- (001)-oriented Si surface, 8.2 Å thick hydrogen-passivated film: PBE film thickness t between the outermost non-hydrogen atom centers 6.776 Å, shortest distance between non-H atoms 2.353 Å